Sm$_{3}$GaS$_{6}$ (Cmc2$_{1}$, #36) by HSE06 (remark: 4f levels left out) -> calculated bandgap 2.96 eV
Cu$_{6}$ZnGe (P$\bar{6}$m2, #187) by optB86b-vdW -> ΔH$_{f}$ -0.04 eV per atom
PrSc$_{24}$In$_{7}$S$_{48}$ (R3, #146) by r2SCANh (remark: 4f levels left out) -> calculated band gap including spin-orbit coupling 2.35 eV
AuHg (P6$_{3}$/mmc, #194) by r2SCAN -> density 14.38 g/cm3, formation energy with respect to competing phases -16 meV/atom, cohesive energy per atom 1.97 eV per atom, D(E$_{F}$) 0.22 per eV per atom
Sc3GeS2 (Immm) by r2SCAN -> ΔH$_{f}$ -1.76 eV per atom
Gd$_{16}$Bi$_{15}$AlO$_{48}$ (R3, #146) by r2SCAN -> atomic volume 15.5 Å³/atom
Ca$_{4}$Zr$_{3}$V$_{8}$TcO$_{32}$ (Fmm2, #42) by r2SCAN -> G 51 GPa, Young's modulus (Y) 136 GPa
Hf$_{5}$CrSb$_{2}$ (I4/mcm, #140) by r2SCAN -> ΔH$_{f}$ -0.40 eV per atom
ErV$_{3}$O$_{9}$ (C2/c, #15) by r2SCAN -> bulk elastic modulus 30 GPa
BaB$_{2}$Se$_{6}$ (Cmce, #64) by r2SCAN -> high-frequency dielectric constant ε$_{∞}$ (r2SCAN) 5.66
LiLa$_{2}$MoO$_{6}$ (P2$_{1}$/c, #14) by r2SCAN+U -> ΔG(*OH) -0.88 eV, oxygen evolution overpotential η 1.88 V, ΔG_O* − ΔG_OH* 0.07 eV, absolute deviation of ΔG_O − ΔG_OH from 1.6 eV 1.53 eV
ScCrTeO$_{6}$ (P$\bar{3}$1c, #163) by HSE06 -> calculated bandgap 4.13 eV
barium calcium tungsten oxide (Fm$\bar{3}$m, #225) by r2SCAN+U -> density 6.65 g/cm3, formation energy with respect to competing phases -69 meV/atom
ZrFe$_{3}$Co$_{3}$Ga$_{6}$ (P$\bar{1}$, #2) by r2SCAN -> Wulff shape elongation 1.01, flatness of the minimum-surface-energy crystal shape 1.03, surface energy weighted by Wulff facet area fractions 1.75 J/m2, E$_{f}$ of a 5 nm nanoparticle -0.096 eV per atom, sphericity Ψ of the equilibrium particle shape 0.95
BaNb$_{5}$O$_{8}$ (P4/m, #83) by r2SCAN -> magnetic moment per atom 0.00 μB/atom
Bi$_{4}$CdTe$_{7}$ (P$\bar{3}$m1, #164) by HSE06 -> calculated bandgap 0.95 eV